First-principles data

HSE06 hybrid DFT predicts that FrCuO [No. 63] has a ΔEf of -0.93 eV atom⁻¹.